Q: What does GGA-PBEsol give for PbHgF6 [R-3]?
A: The heat of formation is -1.72 eV atom⁻¹.

Task: estimate the HSE result for In2ScB2N5 [Cm] (on the lattice of In2AlB2N5).
Answer: calculated direct band gap 2.704 eV